Simulation summary

When a (0001)-oriented surface of RbPa3O8 [R-3m] is calculated with r2SCAN+rVV10, the ionization potential is 4.0 eV. We ran DFT-r2SCAN on a (100)-oriented surface of Cs4BaCaH8 [Cmmm] and found that its surface energy is 0.1 J/m². We ran DFT-r2SCAN on Mg12Zn7Al2 [Cmmm] and found that its density is 3.43 g/cm³, its energy above competing phases is 33 meV/atom, its cohesive energy is 1.87 eV/atom and its states at Fermi level is 0.33 per eV per atom. When CuAuGa2O4 [P-6m2] is calculated with the study of doping limits (r2SCAN, against HSE06's band edges), the p-type doping limit above the valence-band top is -0.73 eV and the n-type doping limit below the conduction-band bottom is 0.70 eV. When the (103) surface of La9Pt26B10 [I4/mmm] is calculated with DFT-r2SCAN, the work function is 3.9 eV. We ran r2SCAN+rVV10 on NiMnF8 [Pmmn] and found that its density is 4.09 g/cm³, its energy above competing phases is 8 meV/atom and its cohesive energy is 3.65 eV/atom. When H_{i} in Sr5Bi2Sb2 [Cmce] is calculated with the study of a defect (r2SCAN+rVV10, against HSE06's band edges), the defect's formation energy in mid-gap, under the growth that favours it is 0.59 eV. We ran DFT-r2SCAN on Zr2CO [Fd-3m] and found that its volume is 13 Å³ per atom.